{"compound": "bare Cu(111)", "system": "Sb atom (bonded to 3 Cu of the surface) of reacted SbI3 (split into Sb (on Cu) and 3 × I (on Cu)), coverage 1.14 per nm²", "method": "RPBE ΔSCF on r2SCAN+rVV10 geometries", "remark": "not checked against measurements; other products may be lower", "XPS chemical shift of Sb 3d5/2 vs. Sb bonded to 3 I in SbI3(g) (adsorbate-free surface work function added) [eV]": -4.69}
{"compound": "Si(100)-(2×1), with one H on each dimer atom", "system": "Sb atom (in C4H12N2Sb; bonded to 2 N, and to Si of the surface) of the adsorbed product of the step Si-H* + Sb(NMe2)3 → Si-Sb(NMe2)2* + HNMe2, coverage 0.85 per nm²", "method": "PBEsol ΔSCF on r2SCAN+rVV10 geometries", "remark": "not checked against measurements; the product may have lower forms; less sure, as electrons probably drifted into a level that the hole pulls down", "core-level Sb 3d5/2 binding-energy shift (relative to Sb bonded to 3 N in gaseous Sb(NMe2)3) [eV]": -1.37}